Computed values

Within MACE-MPA-0 (machine-learned potential), Si_Al in TaW6Al (P4/mmm, No. 123) (1 in 4) is found to have an energy of substitution of 0.15 eV.